Simulation summary

We ran rev-vdW-DF2 on HF adsorbed on the Si-terminated NiSi2(111) surface and found that its F-H bond length of the adsorbed species is 0.95 angstrom. We ran rev-vdW-DF2 on HF adsorbed on the Al-terminated RuAl(100) surface (remark: some starts fell apart, so it may be short-lived) and found that its F-H bond length of the adsorbed species is 0.97 angstrom.